| Formula | Symmetry | System | Theory | Remark | Substitution energy [eV] |
|---|---|---|---|---|---|
| rhombohedral TaNb4VN6 | R3, #146 | iron substitutional on vanadium (Fe(V)), substitution level 1/4 | hybrid DFT (HSE06) | - | 2.03 |
| cubic Co3Si7 | Im-3m, #229 | gallium substitutional on silicon (GaSi) (4-fold site), substitution level 1/28 | DFT (r2SCAN) | doubtful | -0.18 |
| epsilon-InSe | P-6m2 | Mn substituting for In (site 1 of 2), 1 in 16 | rVV10 | - | 1.03 |
| Hf3W2Ti3Si8 | Pm | In substituting for Si (site 8 of 8), 1 in 16 | DFT-PBEsol | - | 1.59 |
| monoclinic aluminum niobate | - | hafnium substitutional on aluminum (HfAl), substitution level 1/6 | DFT (r2SCAN) | doubtful | 0.16 |
| rhombohedral ordered In0.125Al0.875As | R3m, #160 | zinc substitutional on aluminum (ZnAl) (site 2 of 7), substitution level 1/21 | DFT-PBEsol | - | 1.04 |
| orthorhombic La2Pd4ZnAl3 | C222, #21 | yttrium substitutional on lanthanum (YLa), substitution level 1/8 | vdW-DF2 | doubtful: it includes the strain energy of another functional's geometry | 0.29 |
| monoclinic Sr2Zn2As3 | C2/m, #12 | cadmium substitutional on zinc (CdZn) (site 1 of 2), substitution level 1/12 | N12 | doubtful: it includes the strain energy of another functional's geometry | 0.22 |
| orthorhombic CsRbAuP | Amm2, #38 | sulfur substitutional on phosphorus (SP) (6-fold site), substitution level 1/8 | DFT (r2SCAN) | doubtful | -0.23 |
| orthorhombic SrGaP | Pnma, #62 | arsenic substitutional on phosphorus (AsP), substitution level 1/8 | r2SCAN-L | doubtful: it includes the strain energy of another functional's geometry | 0.02 |
| CaMgAgGa | F-43m | Cd substituting for Ag, 1 in 8 | optPBE-vdW | doubtful: it includes the strain energy of another functional's geometry | -0.04 |
| rhombohedral Ru2FeAl | R-3m, #166 | manganese substitutional on ruthenium (MnRu), substitution level 1/16 | PET-OMat-S (machine-learned potential) | - | 0.49 |
| δ′-dititanium nitride | - | niobium substitutional on titanium (NbTi), substitution level 1/20 | hybrid DFT (HSE06) | - | 0.72 |
| Ag2ZnSnS4 | I-42m | Se substituting for Ag, 1 in 10 | SCAN+rVV10 | doubtful: it includes the strain energy of another functional's geometry | 2.20 |
| rhombohedral Pb3SnSe2Te2 | R3m, #160 | iodine substitutional on tellurium (ITe) (next to 6 Pb), substitution level 1/8 | MS1 | doubtful: it includes the strain energy of another functional's geometry | 0.32 |
| η-Ti4Cu2O | - | nickel substitutional on copper (NiCu), substitution level 1/8 | DFT-PBEsol | - | -0.66 |
| tetragonal Zr2MnIr2CuAl2 | P-4m2, #115 | platinum substitutional on iridium (PtIr) (site 1 of 2), substitution level 1/8 | DFT (r2SCAN) | - | -0.12 |
| monoclinic Y4AsP2Se | P2/m, #10 | sulfur substitutional on selenium (SSe), substitution level 1/4 | hybrid DFT (HSE06) | - | -0.29 |
| monoclinic hafnium disilicide (HfSi2) | C2/c, #15 | beryllium substitutional on silicon (BeSi) (next to 4 Hf and 4 Si), substitution level 1/20 | LAK | doubtful: it includes the strain energy of another functional's geometry | 0.32 |
| monoclinic LaRh3 | C2/m, #12 | platinum substitutional on rhodium (PtRh) (site 3 of 3), substitution level 1/27 | DFT (r2SCAN) | - | -0.82 |
| monoclinic Ag4Zn | C2/m, #12 | indium substitutional on zinc (InZn), substitution level 1/7 | vdW-DF2 | doubtful: it includes the strain energy of another functional's geometry | 0.23 |
| tetragonal ordered Mg0.25Cd0.5Hg0.25S | I-42m, #121 | bromine substitutional on sulfur (BrS), substitution level 1/16 | PET-OMat-S (machine-learned potential) | - | -0.09 |
| V2WMoSi8 | P2/m | Bi substituting for Si (next to 1 Mo, 5 Si, 2 V and 2 W), 1 in 16 | DFT-PBEsol | - | 3.36 |
| rhombohedral Ti8SiC3 | R-3m, #166 | tantalum substitutional on titanium (TaTi) (3-fold site), substitution level 1/16 | DFT (r2SCAN) | - | 0.39 |
| orthorhombic Ba2AuIn4Ge3 | C222, #21 | bismuth substitutional on germanium (BiGe) (4-fold site), substitution level 1/9 | PET-OMAD-S (machine-learned potential) | - | 0.11 |
| cadmium germanium phosphide chalcopyrite | - | rhenium substitutional on cadmium (ReCd), substitution level 1/10 | DFT-PBEsol | - | 1.70 |
| kesterite Cu2ZnSnSe4 | I-4 | Si substituting for Cu (site 1 of 2), 1 in 8 | DFT (r2SCAN) | - | 2.61 |
| tetragonal Sc2Ni4GaGe3 | P-4m2, #115 | zinc substitutional on gallium (ZnGa), substitution level 1/4 | rev-vdW-DF2 | doubtful: it includes the strain energy of another functional's geometry | 0.39 |
| monoclinic MgTi5Ni6 | C2/m, #12 | silver substitutional on titanium (AgTi) (site 2 of 3), substitution level 1/10 | mBEEF | doubtful: it includes the strain energy of another functional's geometry | 0.46 |
| rhombohedral Sc3Zr5N8 | R-3m, #166 | oxygen substitutional on nitrogen (ON) (next to 3 Sc and 3 Zr), substitution level 1/16 | r2SCAN+rVV10 | - | -1.77 |
| Sn3GeS3Se5 | P3m1 | Nb substituting for Sn (site 2 of 3), 1 in 12 | MACE-MPA-0 (machine-learned potential) | doubtful: it includes the strain energy of another functional's geometry | -1.35 |
| tetragonal Pd5CuAs | P4/mmm, #123 | aluminum substitutional on arsenic (AlAs), substitution level 1/4 | SevenNet-l3i5 (machine-learned potential) | - | -0.51 |